DFT results

## La3AsS6 in Cmc21
r²SCAN results
compression modulus: 46 GPa